Q: What does r2SCAN give for a Ga atom (bonded to 4 O; to 5 O without the defect; 2.09 Å from the defect) at an O vacancy holding one H (charge +1; as H on metal; the missing O was bonded to 1 In, 1 Ga and 2 Zn; nearest metals Zn at 2.1 Å, Ga at 2.1 Å, In at 2.1 Å, Zn at 2.3 Å and Zn at 3.3 Å) in glassy InGaZnO4 (remark: not checked against measurements; a learned potential made the glass; without the cell's charged background, about 0.2 eV higher per unit of positive charge; with the core hole its sign may differ)?
A: The initial-state contribution to the Ga 1s binding energy shift from the average over Ga atoms in the defect-free film is 0.23 eV and the Ga 1s binding energy shift without final-state effects, relative to the same atom in the absence of the defect is 0.16 eV.